DFT-r2SCAN gives a Zn atom (bonded to 4 O; 3.76 Å from the defect) at interstitial H (charge -1; as H on metal; nearest metals Zn at 1.6 Å, Zn at 1.7 Å, Zn at 2.8 Å, Zn at 3.1 Å and Zn at 3.2 Å) in amorphous gallium-zinc oxide (1:5 Ga:Zn) (remark: such values missed their lab check; a learned potential made the glass; usually not the lowest form at this charge; includes a lasting rearrangement of the glass) a ⁶⁷Zn NQCC (C_Q) of 45.3 MHz and an asymmetry parameter η of the electric field gradient tensor of 0.46.

HSE06 on r²SCAN geometries predicts that a Zn atom (bonded to 4 O; 3.41 Å from the defect) at an O vacancy with one H 4.0 Å away (charge +1; as H on metal; the missing O was bonded to 1 In and 2 Zn; the metals nearest to the vacant site are Zn at 1.8 Å, In at 2.2 Å, Zn at 2.3 Å, In at 2.8 Å and Ga at 3.1 Å) in amorphous InGaZnO4 quenched at 270 K/ps (remark: such values missed their lab check; a learned potential made the glass; includes a lasting rearrangement of the glass) has a ⁶⁷Zn NQCC (C_Q) of -24.6 MHz.

PBEsol on rescaled r²SCAN geometries gives a freestanding 1.09 nm (111) film of cubic intermetallic Al2Sc (Fd-3m) (9 atomic planes, Al termination top and bottom, bulk-truncated d12(Al–Sc) = 1.64 Å, 300 K, I ∥ [1-21]) (remark: not checked against measurements) a width-normalised Sharvin conductance GSh/W of 7.50 G₀/nm, a ballistic conductance per unit cross-sectional area of 0.535 ×10¹⁵ S/m², a ballistic conductance per area normalized to the bulk value of 0.978 and a conductivity ratio σ/σ_bulk assuming equal, constant relaxation times of 0.952.

HSE06 on r²SCAN geometries gives CdTe (F-43m) with N on 6.25% of the Te sites (9.0×10²⁰ cm⁻³) (periodic array of neutral dopants, at the undoped r2SCAN+rVV10 lattice, no spin-orbit coupling) (remark: this method missed its lab check) a calculated energy gap change of the dopant-free host with an equal number of holes in a homogeneous neutralizing background of 0.003 eV, an upward shift of the absorption onset energy (pristine host, same hole density, uniform neutralising background) of 0.398 eV, a conductivity effective mass of the undoped host with an equal hole concentration in jellium of 0.616 mₑ and an unscreened plasma frequency ħω_p (undoped host, same hole density, compensating jellium) of 1.42 eV.

r²SCAN+rVV10 gives acetic acid adsorbed on Pt(111), with a quarter layer of O in fcc hollows (2×2) (coverage 0.94 per nm², reacted: split into C2H3O (on O and Pt) and OH (on Pt), 1 C-O bond opened) (remark: not checked against measurements; other products may be lower) a reactive adsorption energy from the gas (negative if exothermic) of -0.92 eV.

r²SCAN+rVV10 predicts that Y- and Nb-codoped o-HfO2 (Pca2₁), Y at 6.25% and Nb at 6.25% of the cation sublattice ((001) thin film, in-plane biaxial strain 0%, one Hf28Y2Nb2O64 quasirandom supercell, homogeneous ferroelectric switching with the path passing through the tetragonal polymorph) has an average displacement of the anions with respect to the cations of 0.569 Å and an effective charge of an anion over its travel of -1.96 e.

DFT-HSE06 predicts that Cl on O's site next to Zr on Al's site in alpha-Al2O3 (R-3c) (charge 0, spin 1, about C1 symmetry, nucleus: Cl with 3 Al at 2.11 to 2.26 Å and 1 Zr at 2.35 Å, part of the defect, 2.35 Å from the atom with the most spin) (remark: the ground state is unsure) has a quadrupolar coupling constant CQ of chlorine-35 of 16.7 MHz, a ηQ of 0.82, a spin density integrated over the atom's Voronoi cell of 0.129 electrons, a s-projected spin magnetization within the atom's PAW sphere of -0.001 electrons, an atomic p spin population ρp (PAW sphere) of -0.004 electrons and a d contribution to the site's PAW-sphere spin magnetisation of 0.053 electrons.

DD-PBE0 on HSE06 geometries gives a defect pair of an Al atom occupying a Zr lattice site and a C atom occupying an O lattice site in hafnium zirconium oxide (HfZrO4) (Pc) (polar orthorhombic phase, Hf and Zr in alternate (001) planes, charge 0, spin 1/2, on the O site with 1 Hf and 2 Zr at a mean 2.11 Å, about C1 symmetry, nucleus: O with 1 C at 1.48 Å, 1 Zr at 2.11 Å and 2 Hf at 2.21 to 2.84 Å, 1.48 Å from the atom with the most spin) a ¹⁷O isotropic hyperfine coupling constant of -4.58 MHz, an A_dip(¹⁷O) (A∥ = A_iso + 2A_dip) of -10.6 MHz, a CQ(¹⁷O) of -7.27 MHz and a spin density integrated over the atom's Voronoi cell of 0.063 electrons.

DFT-r2SCAN predicts that a defect pair of a substitutional B atom and the Mn interstitial in Si (charge 0, Cs but nearly C3v symmetry, atom: the defect's B, with 4 Si and 1 Mn as neighbours) has an on-site IFC along the stiffest principal axis (rest of the lattice fixed) of 15.5 eV/Å², a self-force constant along the middle principal axis with the rest of the lattice frozen of 9.25 eV/Å² and an on-site force constant along the softest direction (all other atoms fixed) of 9.00 eV/Å².

RPBE on r²SCAN geometries gives V substituting for Ir at the (110) antiphase boundary in cubic intermetallic IrAl (Pm-3m) (1/2[1-11] translation, with the structure then moved off ideal parallel to the fault plane) (remark: not checked against measurements) an E_seg at the site nearest the fault plane, negative for binding of 0.090 eV.

DFT-r2SCAN gives Sc-doped InGaZnO4 (R3m, 6.25% of Ga sites, 7.7×10²⁰ cm⁻³) (Ga/Zn layer-ordered crystal, periodic neutral dopants, pristine r2SCAN cell, no SOC) (remark: not checked against measurements) a VBM energy of the doped crystal relative to the pristine VBM, after alignment at the host cores of 0.001 eV, a retained spectral weight at the valence band maximum (VBM) of 99 %, a Sc-projected weight of the valence-band edge of 0.1 %, a ΔEC on doping (host-core aligned) of 0.078 eV, a spectral weight retained by the conduction band edge of 98 % and a Sc share of the CB edge of 0.5 %.

DFT-r2SCAN predicts that N_P at the P core of the 90° Shockley partial dislocation in cubic indium phosphide (InP) (F-43m) (Burgers vector 1/6⟨112⟩, line along ⟨110⟩, glide plane (111), core structure: glide set, with the double-period reconstruction, one defect per 16.7 Å of line) has a shortest interatomic distance from N in the bulk crystal (charge state 0) of 2.25 Å, a q_Löwdin(N), bulk, defect charge 0 of -0.81 e and a relaxation volume Ω_rel in the bulk for charge state 0 of -25.2 Å³.